compound; system; theory; remark; result
excess Ti atom in non-crystalline Ni60Nb40; initial guess: largest voids, structure relaxed, mean across sites; r²SCAN; "this method missed its lab check; a learned potential made the glass; single hops understate the barrier to diffusion"; energy barrier of the most facile single hop 1.32 eV
excess Sb atom in non-crystalline MoN; initial guess: largest voids, structure relaxed, mean across sites; RPBE on r2SCAN geometries; "the same calculation in r2SCAN missed its lab check; a learned potential made the glass; some hops end in hardly any well; single hops understate the barrier to diffusion"; energy barrier of the most facile single hop 2.13 eV
excess Li atom in non-crystalline Ni50Zr50; initial guess: largest voids, structure relaxed, mean across sites; RPBE on r2SCAN geometries; "the same calculation in r2SCAN missed its lab check; a learned potential made the glass; some hops end in hardly any well; single hops understate the barrier to diffusion"; energy barrier of the most facile single hop 0.76 eV
excess Y atom in non-crystalline W36Si14N50; initial guess: largest voids, structure relaxed, mean across sites; PBEsol on r2SCAN geometries; "the same calculation in r2SCAN missed its lab check; a learned potential made the glass; some hops don't start from their lowest state; single hops understate the barrier to diffusion"; energy barrier of the most facile single hop 1.77 eV
an extra Zr atom in amorphous W36Si14N50; relaxed from the largest voids, mean over sites; RPBE on r2SCAN geometries; "the same calculation in r2SCAN missed its lab check; a learned potential made the glass; some hops don't start from their lowest state; other atoms move most in some hops; single hops understate the barrier to diffusion"; "energy barrier of the most facile single hop 1.20 eV; transition-state solution energy for the easiest hop, relative to bulk zirconium -0.67 eV"
excess Sn atom in non-crystalline Ta4N; initial guess: largest voids, structure relaxed, mean across sites; PBEsol on r2SCAN geometries; "the same calculation in r2SCAN missed its lab check; a learned potential made the glass; single hops understate the barrier to diffusion"; "energy barrier of the most facile single hop 2.24 eV; transition-state solution energy for the easiest hop, relative to bulk tin 2.31 eV"
excess Hf atom in non-crystalline W36Si14N50; initial guess: largest voids, structure relaxed, mean across sites; RPBE on r2SCAN geometries; "the same calculation in r2SCAN missed its lab check; a learned potential made the glass; single hops understate the barrier to diffusion"; energy barrier of the most facile single hop 2.45 eV
excess In atom in non-crystalline Ru80P20; initial guess: largest voids, structure relaxed, mean across sites; RPBE on r2SCAN geometries; "the same calculation in r2SCAN missed its lab check; a learned potential made the glass; other atoms move most in some hops; single hops understate the barrier to diffusion"; energy barrier of the most facile single hop 1.36 eV
excess Y atom in non-crystalline W64B20N16; initial guess: largest voids, structure relaxed, mean across sites; PBEsol on r2SCAN geometries; "the same calculation in r2SCAN missed its lab check; a learned potential made the glass; other atoms move most in some hops; some hops end in hardly any well; single hops understate the barrier to diffusion"; "energy barrier of the most facile single hop 3.75 eV; transition-state solution energy for the easiest hop, relative to bulk yttrium 3.17 eV"
excess Ta atom in non-crystalline Ti38B25N37; initial guess: largest voids, structure relaxed, mean across sites; r²SCAN; "this method missed its lab check; a learned potential made the glass; the glass settled further at some sites; single hops understate the barrier to diffusion"; "energy barrier of the most facile single hop 2.52 eV; transition-state solution energy for the easiest hop, relative to bulk tantalum 2.30 eV"
excess Zr atom in non-crystalline Ru37Ta37N26; initial guess: largest voids, structure relaxed, mean across sites; RPBE on r2SCAN geometries; "the same calculation in r2SCAN missed its lab check; a learned potential made the glass; single hops understate the barrier to diffusion"; "energy barrier of the most facile single hop 1.75 eV; transition-state solution energy for the easiest hop, relative to bulk zirconium 1.22 eV"
excess V atom in non-crystalline Ta2N; initial guess: largest voids, structure relaxed, mean across sites; RPBE on r2SCAN geometries; "the same calculation in r2SCAN missed its lab check; a learned potential made the glass; the glass settled further at some sites; single hops understate the barrier to diffusion"; "energy barrier of the most facile single hop 1.48 eV; transition-state solution energy for the easiest hop, relative to bulk vanadium 1.24 eV"
excess Pt atom in non-crystalline W36Si14N50; initial guess: largest voids, structure relaxed, mean across sites; PBEsol on r2SCAN geometries; "the same calculation in r2SCAN missed its lab check; a learned potential made the glass; the glass settled further at some sites; single hops understate the barrier to diffusion"; "energy barrier of the most facile single hop 1.20 eV; transition-state solution energy for the easiest hop, relative to bulk platinum 1.63 eV"
excess Bi atom in non-crystalline TaB2; initial guess: largest voids, structure relaxed, mean across sites; PBEsol on r2SCAN geometries; "the same calculation in r2SCAN missed its lab check; a learned potential made the glass; other atoms move most in some hops; single hops understate the barrier to diffusion"; "energy barrier of the most facile single hop 4.12 eV; transition-state solution energy for the easiest hop, relative to bulk bismuth 8.68 eV"
excess Zn atom in non-crystalline Cu50Ta50; initial guess: largest voids, structure relaxed, mean across sites; r²SCAN; "this method missed its lab check; a learned potential made the glass; single hops understate the barrier to diffusion"; energy barrier of the most facile single hop 0.87 eV
excess Y atom in non-crystalline Cu50Ta50; initial guess: largest voids, structure relaxed, mean across sites; PBEsol on r2SCAN geometries; "the same calculation in r2SCAN missed its lab check; a learned potential made the glass; other atoms move most in some hops; single hops understate the barrier to diffusion"; energy barrier of the most facile single hop 1.77 eV
an extra K atom in amorphous Ni55W45; relaxed from the largest voids, mean over sites; RPBE on r2SCAN geometries; "the same calculation in r2SCAN missed its lab check; a learned potential made the glass; other atoms move most in some hops; single hops understate the barrier to diffusion"; energy barrier of the most facile single hop 1.91 eV
excess Hf atom in non-crystalline Ru50Ti50; initial guess: largest voids, structure relaxed, mean across sites; RPBE on r2SCAN geometries; "the same calculation in r2SCAN missed its lab check; a learned potential made the glass; single hops understate the barrier to diffusion"; energy barrier of the most facile single hop 1.18 eV
excess Li atom in non-crystalline NbN; initial guess: largest voids, structure relaxed, mean across sites; RPBE on r2SCAN geometries; "the same calculation in r2SCAN missed its lab check; a learned potential made the glass; some hops don't start from their lowest state; single hops understate the barrier to diffusion"; "energy barrier of the most facile single hop 1.27 eV; transition-state solution energy for the easiest hop, relative to bulk lithium 0.71 eV"
excess Mg atom in non-crystalline Ni50Zr50; initial guess: largest voids, structure relaxed, mean across sites; PBEsol on r2SCAN geometries; "the same calculation in r2SCAN missed its lab check; a learned potential made the glass; single hops understate the barrier to diffusion"; energy barrier of the most facile single hop 1.10 eV
excess Ge atom in non-crystalline TaB2; initial guess: largest voids, structure relaxed, mean across sites; RPBE on r2SCAN geometries; "the same calculation in r2SCAN missed its lab check; a learned potential made the glass; other atoms move most in some hops; single hops understate the barrier to diffusion"; "energy barrier of the most facile single hop 2.28 eV; transition-state solution energy for the easiest hop, relative to bulk germanium 4.11 eV"
excess Be atom in non-crystalline MoN; initial guess: largest voids, structure relaxed, mean across sites; PBEsol on r2SCAN geometries; "the same calculation in r2SCAN missed its lab check; a learned potential made the glass; single hops understate the barrier to diffusion"; energy barrier of the most facile single hop 0.74 eV
an extra Bi atom in amorphous TiN; relaxed from the largest voids, mean over sites; RPBE on r2SCAN geometries; "the same calculation in r2SCAN missed its lab check; a learned potential made the glass; other atoms move most in some hops; single hops understate the barrier to diffusion"; "energy barrier of the most facile single hop 2.04 eV; transition-state solution energy for the easiest hop, relative to bulk bismuth 4.41 eV"
an extra Ge atom in amorphous Ir45Ta55; relaxed from the largest voids, mean over sites; RPBE on r2SCAN geometries; "the same calculation in r2SCAN missed its lab check; a learned potential made the glass; some hops end in hardly any well; single hops understate the barrier to diffusion"; energy barrier of the most facile single hop 1.14 eV
an extra Sb atom in amorphous Ti47N33O20; relaxed from the largest voids, mean over sites; RPBE on r2SCAN geometries; "the same calculation in r2SCAN missed its lab check; a learned potential made the glass; other atoms move most in some hops; the glass settled further at some sites; single hops understate the barrier to diffusion"; "energy barrier of the most facile single hop 2.41 eV; transition-state solution energy for the easiest hop, relative to bulk antimony 3.40 eV"
excess Be atom in non-crystalline Ru37Ta37N26; initial guess: largest voids, structure relaxed, mean across sites; r²SCAN; "this method missed its lab check; a learned potential made the glass; single hops understate the barrier to diffusion"; "energy barrier of the most facile single hop 1.17 eV; transition-state solution energy for the easiest hop, relative to bulk beryllium 0.91 eV"
excess Ti atom in non-crystalline Ir45Ta55; initial guess: largest voids, structure relaxed, mean across sites; PBEsol on r2SCAN geometries; "the same calculation in r2SCAN missed its lab check; a learned potential made the glass; single hops understate the barrier to diffusion"; energy barrier of the most facile single hop 1.44 eV
excess La atom in non-crystalline Ru50Zr50; initial guess: largest voids, structure relaxed, mean across sites; r²SCAN; "this method missed its lab check; a learned potential made the glass; single hops understate the barrier to diffusion"; energy barrier of the most facile single hop 1.34 eV
an extra La atom in amorphous TiSi; relaxed from the largest voids, mean over sites; PBEsol on r2SCAN geometries; "the same calculation in r2SCAN missed its lab check; a learned potential made the glass; some hops end in hardly any well; single hops understate the barrier to diffusion"; "energy barrier of the most facile single hop 2.33 eV; transition-state solution energy for the easiest hop, relative to bulk lanthanum 3.23 eV"
an extra B atom in amorphous Cu50Zr50; relaxed from the largest voids, mean over sites; r²SCAN; "this method missed its lab check; a learned potential made the glass; single hops understate the barrier to diffusion"; energy barrier of the most facile single hop 0.81 eV
excess Y atom in non-crystalline Ru70Ta30; initial guess: largest voids, structure relaxed, mean across sites; RPBE on r2SCAN geometries; "the same calculation in r2SCAN missed its lab check; a learned potential made the glass; single hops understate the barrier to diffusion"; energy barrier of the most facile single hop 1.77 eV
excess Li atom in non-crystalline Ru50Zr50; initial guess: largest voids, structure relaxed, mean across sites; RPBE on r2SCAN geometries; "the same calculation in r2SCAN missed its lab check; a learned potential made the glass; single hops understate the barrier to diffusion"; energy barrier of the most facile single hop 0.84 eV